Simulation summary

Sb2S2Se [R-3m] / rev-vdW-DF2 / reciprocal of the direction-averaged inverse hole effective mass: 0.356 m0 / Voigt–Reuss–Hill shear modulus: 23.45 GPa / E_Hill: 58.05 GPa / single-crystal elastic constant C11: 91.03 GPa / single-crystal elastic constant C12: 28.40 GPa
H6VO3F3 [R3m], at 3 GPa / v2-sregTM (remark: doubtful) / reciprocal of the direction-averaged inverse hole effective mass: 5.623 m0
Au₂GaAsSe₄ [I4̄] / AM05 (remark: doubtful: the gap is so narrow that the bands may be inverted) / reciprocal of the direction-averaged inverse hole effective mass: 0.492 m0
CsRb2ReO4 [I-42m] / r2SCAN meta-GGA (remark: doubtful) / reciprocal of the direction-averaged inverse hole effective mass: 3.140 m0
CsRbZnFeH₆ [P3m1] / DFT-LDA (remark: doubtful) / reciprocal of the direction-averaged inverse hole effective mass: 7.524 m0
K₂ZrTiO₆ [Cm], ε_[100] = +1.6%, uniaxial / DFT (PBEsol) (remark: doubtful) / reciprocal of the direction-averaged inverse hole effective mass: 4.176 m0
AgSc₄AlSe₈ [P4̄2m], ε_[100] = -2.4%, uniaxial / DFT (PBEsol) / reciprocal of the direction-averaged inverse hole effective mass: 1.073 m0 / strain energy per atom: 0.653 meV per atom / uniaxial normal stress (compression negative): -0.292 GPa
C₈H₁₄O₄ [P1], (010) biaxial strain, ε = +1% / r2SCAN+D3(BJ) (remark: doubtful) / reciprocal of the direction-averaged inverse hole effective mass: 3.740 m0